Computed values

formula & symmetry & theory & result \\
\hline
tetragonal PdV$_{7}$ & I4/mmm & r2SCAN & a 4.223 Å; cell length c 11.98 Å \\
orthorhombic Al$_{3}$Co$_{7}$Fe$_{2}$ & Immm & EAM (force field) & compression modulus 175 GPa \\